Calculated properties

Formula & Space group & System & Method & Remark & Result \\
\hline
GaAl$_5$P$_4$As$_2$ & Cm & neutral v$_{\mathrm{As}}$ (next to 2 Al and 2 Ga), 36-atom cell & r²SCAN & - & average outward displacement of the defect's nearest neighbors -0.215 Å; maximum host-atom displacement 0.294 Å \\
W$_2$MoSe$_2$Te$_4$ & P$\bar{6}$m2 & neutral v$_{\mathrm{Se}}$, 36-atom cell & r2SCAN+rVV10 & - & average outward displacement of the defect's nearest neighbors 0.025 Å; maximum host-atom displacement 0.077 Å \\
Co$_2$Te$_2$ClBr & Pmm2 & neutral Te$_{\mathrm{Co}}$ (next to 2 Br and 4 Te), 24-atom cell & r2SCAN+rVV10 & - & average outward displacement of the defect's nearest neighbors 0.292 Å; maximum host-atom displacement 0.573 Å \\
MgHfPt14 & P4/mmm & neutral Pt vacancy (site 5 of 5), 32-atom cell & r²SCAN & - & average outward displacement of the defect's nearest neighbors -0.053 Å; maximum host-atom displacement 0.103 Å \\
TiWRu$_3$Co$_3$ & P4mm & neutral v$_{\mathrm{Ti}}$, 32-atom cell & r²SCAN & - & average outward displacement of the defect's nearest neighbors -0.081 Å; maximum host-atom displacement 0.214 Å \\
Mg$_4$Au$_3$Ga & P4/mmm & neutral v$_{\mathrm{Ga}}$, 32-atom cell & r²SCAN & - & average outward displacement of the defect's nearest neighbors -0.069 Å; maximum host-atom displacement 0.163 Å \\
Sn5Ge11 & P-4m2 & neutral Sn vacancy (site 3 of 3), 32-atom cell & r²SCAN & - & average outward displacement of the defect's nearest neighbors -0.873 Å; maximum host-atom displacement 3.206 Å \\
In3NP2 & P3m1 & neutral In vacancy (site 4 of 6), 36-atom cell & r²SCAN & - & average outward displacement of the defect's nearest neighbors -0.347 Å; maximum host-atom displacement 0.364 Å \\
Sc4NiCu3 & P4/mmm & neutral Sc vacancy (8-fold site), 32-atom cell & r²SCAN & - & average outward displacement of the defect's nearest neighbors 0.128 Å; maximum host-atom displacement 0.334 Å \\
Y$_4$Ag & I4/mmm & neutral v$_{\mathrm{Y}}$ (4-fold site), 25-atom cell & r²SCAN & - & average outward displacement of the defect's nearest neighbors 0.300 Å; maximum host-atom displacement 0.477 Å \\
SrAuSi & P6$_3$/mmc & neutral v$_{\mathrm{Au}}$, 24-atom cell & r²SCAN & - & average outward displacement of the defect's nearest neighbors 0.181 Å; maximum host-atom displacement 0.181 Å \\
SnGeSi14 & F-43m & neutral Sn-on-Si antisite (next to 3 Si and 1 Sn), 32-atom cell & HSE & - & average outward displacement of the defect's nearest neighbors 0.151 Å; maximum host-atom displacement 0.153 Å \\
Ta$_3$W$_2$Fe & P4/mmm & neutral v$_{\mathrm{W}}$, 24-atom cell & r²SCAN & doubtful: the result may have an error that comes from the set-up or the analysis & average outward displacement of the defect's nearest neighbors -0.025 Å \\
CuGaAl & P4/nmm & neutral v$_{\mathrm{Ga}}$, 24-atom cell & r²SCAN & - & average outward displacement of the defect's nearest neighbors 0.013 Å; maximum host-atom displacement 0.032 Å \\
LuH$_2$O$_2$Cl & P2$_1$/m & neutral v$_{\mathrm{Lu}}$, 24-atom cell & HSE & - & average outward displacement of the defect's nearest neighbors 0.303 Å; maximum host-atom displacement 1.214 Å \\
La3Rh2In3 & P31m & neutral In-on-Rh antisite, 24-atom cell & r²SCAN & - & average outward displacement of the defect's nearest neighbors 0.129 Å; maximum host-atom displacement 0.247 Å \\
Ga$_2$AlAs$_3$ & P3m1 & neutral Al$_{\mathrm{As}}$ (site 5 of 6), 36-atom cell & r²SCAN & - & average outward displacement of the defect's nearest neighbors 0.013 Å; maximum host-atom displacement 0.061 Å \\
HfFePdAl & I$\bar{4}$m2 & neutral v$_{\mathrm{Pd}}$, 32-atom cell & GGA-PBEsol & - & average outward displacement of the defect's nearest neighbors -0.132 Å; maximum host-atom displacement 0.294 Å \\
In5Al & Cmmm & neutral In vacancy (site 1 of 3), 36-atom cell & r²SCAN & - & average outward displacement of the defect's nearest neighbors -0.165 Å; maximum host-atom displacement 0.977 Å \\
B$_5$N$_3$PAs & Imm2 & neutral v$_{\mathrm{As}}$, 50-atom cell & r²SCAN & - & average outward displacement of the defect's nearest neighbors -0.309 Å; maximum host-atom displacement 0.521 Å \\
Ga$_4$BAs$_5$ & I$\bar{4}$ & neutral Ga$_{\mathrm{B}}$, 40-atom cell & r²SCAN & - & average outward displacement of the defect's nearest neighbors 0.274 Å; maximum host-atom displacement 0.275 Å \\
LiAg2BiCl6 & R3 & neutral Bi-on-Ag antisite (site 2 of 2), 30-atom cell & r²SCAN & - & average outward displacement of the defect's nearest neighbors 0.050 Å; maximum host-atom displacement 1.112 Å \\
Cs$_2$NaAlF$_6$ & Fm$\bar{3}$m & neutral Na$_{\mathrm{Al}}$, 40-atom cell & r²SCAN & - & average outward displacement of the defect's nearest neighbors 0.341 Å; maximum host-atom displacement 0.341 Å \\
RhPt$_2$Cu$_8$ & C2/m & neutral Rh$_{\mathrm{Cu}}$ (site 4 of 4), 33-atom cell & r²SCAN & - & average outward displacement of the defect's nearest neighbors 0.021 Å; maximum host-atom displacement 0.051 Å \\